Al5PBi2Sb2 (Imm2) by r2SCAN => enthalpy of formation -0.2 eV/atom
MgY₂ScN (P4/mmm, no. 123) by vdW-DF2 => enthalpy of formation -0.8 eV/atom
NaIn₃P₂S₂ (P-4m2, no. 115) by PET-OMAD-S (machine-learned potential) => enthalpy of formation -0.5 eV/atom
Au2PdIn (I-4m2) by HSE06 (remark: doubtful: it includes the strain energy of another functional's geometry) => enthalpy of formation -0.4 eV/atom
AgCu (R-3m, no. 166) by r2SCAN+SOC => enthalpy of formation 0.1 eV/atom
RhCu (Amm2, no. 38) by SevenNet-l3i5 (machine-learned potential) => enthalpy of formation 0.1 eV/atom
L12 Cu₃Al by vdW-DF3-opt2 (remark: doubtful: it includes the strain energy of another functional's geometry) => enthalpy of formation -0.2 eV/atom; vs experiment: Cu3Al (phase not stated): formation enthalpy = -16.8 kcal/mol (298 K)
TaW₅ (Cmmm, no. 65) by MACE-MPA-0 (machine-learned potential) => enthalpy of formation -0.1 eV/atom
Bi2Sb2S2Te3Se (Cm) by HSE06+D3(BJ) => enthalpy of formation -0.3 eV/atom
MnFe3Ni2Ge2 (Fmmm) by HSE06 (remark: doubtful) => enthalpy of formation -0.2 eV/atom
HfAgZn (P-6m2) by PBEsol => enthalpy of formation -0.1 eV/atom
BeHg4STe4 (Imm2) by PBEsol => enthalpy of formation -0.2 eV/atom
Mg₂NaInSe₄ (Cm, no. 8) by WC => enthalpy of formation -1.0 eV/atom
AgGa₇ (Fm-3m, no. 225) by r2SCAN => enthalpy of formation 0.1 eV/atom
ScRu₆P₄ (P-6m2, no. 187) by LAK => enthalpy of formation -0.8 eV/atom
Cd₇S₄Se₃ (Imm2, no. 44) by BLYP+D3(BJ) (remark: doubtful: it includes the strain energy of another functional's geometry) => enthalpy of formation -0.7 eV/atom
Sc₂AuAg (P4/mmm, no. 123) by r2SCAN => enthalpy of formation -0.6 eV/atom
HgSiF6 (R-3) by SCAN+rVV10 => enthalpy of formation -2.7 eV/atom
BaAlCu₂ (R3m, no. 160) by HSE06 => enthalpy of formation -0.1 eV/atom
Hf₄PtCu (P4/mmm, no. 123) by HSE06 => enthalpy of formation -0.5 eV/atom
ordered CdS₀.₅Se₀.₅ (P6₃mc, no. 186) by r2SCAN => enthalpy of formation -0.8 eV/atom
K₂CaZnSTe₂ (Cm, no. 8) by PBEsol+D3(BJ) => enthalpy of formation -1.1 eV/atom
AgPS (Pnma, no. 62) by WC (remark: doubtful: it includes the strain energy of another functional's geometry) => enthalpy of formation -0.1 eV/atom
LaRhP (P-6m2) by HSE06 (remark: doubtful: it includes the strain energy of another functional's geometry) => enthalpy of formation -1.4 eV/atom
ZnGeO₃ (R-3c, no. 167) by PBEsol => enthalpy of formation -1.4 eV/atom
Ga₂BP₃ (I-4m2, no. 119) by PET-OMAD-S (machine-learned potential) => enthalpy of formation -0.2 eV/atom
LaSrMgIn (F-43m, no. 216) by r2SCAN+rVV10 (remark: doubtful: it includes the strain energy of another functional's geometry) => enthalpy of formation -0.4 eV/atom
MgP₄ (P2₁/c, no. 14) by OFR2 (remark: doubtful: it includes the strain energy of another functional's geometry) => enthalpy of formation -0.4 eV/atom
ZnRh3 (I4/mmm) by LDA => enthalpy of formation -0.2 eV/atom
BaGeSb (P-6m2, no. 187) by PBEsol => enthalpy of formation -0.6 eV/atom
NiZnTe (F-43m) by RPA@r2SCAN => enthalpy of formation -0.2 eV/atom
ordered SnS₀.₇₅Te₀.₂₅ (C2/m, no. 12) by rSCAN (remark: doubtful: it includes the strain energy of another functional's geometry) => enthalpy of formation -0.3 eV/atom